At the DFT-r2SCAN level, a substitutional silver impurity at the lithium site (AgLi) (next to 4 Li and 4 Ni) in InNiLi2 (space group F-43m, #216) (1 out of 16) shows an average DOS within approximately ±0.4 eV of the Fermi level of 0.439 states/eV per atom. At the DFT (LDA) level, CsCl-type NpAs shows an average DOS within approximately ±0.4 eV of the Fermi level of 2.639 states/eV per atom, a spin polarization near E_F of 87.23 % and a largest local magnetic moment (spin contribution) of 3.437 μ_B. Experiment gives NpAs (NaCl type, Fm-3m) an ordered moment of 2.5 μB (for Np). At the HSE12 level, IrGe2 (space group C2/m, #12) (remark: doubtful) shows an average DOS within approximately ±0.4 eV of the Fermi level of 0.242 states/eV per atom. According to DFT-r2SCAN, AlTiRh6 (space group Pmm2, #25) has an average DOS within approximately ±0.4 eV of the Fermi level of 0.931 states/eV per atom and a mixing enthalpy with respect to Pmmn Rh3Al and Pmmn Rh3Ti of 11.94 meV/atom.